DFT results

crystal, symmetry, case, theory, result
AlCoCuNi, I4̄m2, -, PBEsol, DOS within ~0.2 eV of EF 1.188 states/eV per atom; average band velocity magnitude at EF 1.851 10⁵ m/s; DOS spin polarization near EF -62.23 %; maximum local spin moment 0.681 μB; Drude plasma energy ħω_p averaged over directions 4.226 eV; intraband plasma energy for polarisation parallel to the basal plane 3.766 eV
S₃SeW₂, Pmm2, "+2% [001] uniaxial strain, lateral dimensions fixed", PET-OMAD-S+D3(BJ) (machine-learned potential), E_strained − E_unstrained 4.973 meV/atom; σ_uniaxial (tensile > 0) 4.634 GPa